At the r2SCAN+rVV10 level, CsZnScS3 in Cmcm shows an electrons per atom (filled shells, Cs 5p) of 6.0, a band centre from the valence band top (filled shells, Cs 5p) of -7.75 eV, an electrons per atom (filled shells, Zn 3d) of 10, a band centre from the valence band top (filled shells, Zn 3d) of -6.24 eV, an electrons per atom (filled shells, Sc 3d) of 1.6 and an electrons per atom (filled shells, S 3p) of 5.0. According to hybrid DFT (HSE06), Rb2SrZrSe4 in P2/m has a calculated least direct gap of 1.59 eV and a calculated band gap with spin-orbit coupling of 1.53 eV. According to DFT (r2SCAN), tetragonal Pd12La in I4/mmm has a shear modulus of 41.9 GPa, a Young's modulus of 115 GPa, a Poisson ratio of 0.38, a density of 10.9 g/cm³, a hydrostatic bulk modulus of 157 GPa and a universal anisotropy index of 0.47. At the DFT (r2SCAN) level, Sr2MgIrO6 in I4/m shows a quadrupole coupling size (Mg) of 0.622 MHz and a highest NQR line (Mg) of 0.187 MHz.